Simulation summary

[r2SCAN+rVV10] otherwise H-covered diamond(001)-2×1, reaction H(g) + NH2* → NH* + H2(g) (abstraction by a radical) at a surface C atom, a neighbouring C bears H, 1.01 nm² cell: transition-state interatomic distance of the H–H bond made in the reaction = 0.96 Å, d(N–H) at the TS (bond cleaved) = 1.24 Å, νi(TS), lower bound = 1338 cm⁻¹
[r2SCAN+rVV10] otherwise uncovered (101̄0) surface of GaN, reaction H* + H* → H2(g) (recombinative desorption) at two bonded surface atoms (Sc-H and N-H), 1.32 nm² surface cell: transition-state interatomic distance of the H–H bond made in the reaction = 0.99 Å, d(Sc–H) at the TS (bond cleaved) = 2.03 Å, d(N–H) at the TS (bond cleaved) = 1.43 Å, νi(TS), lower bound = 1030 cm⁻¹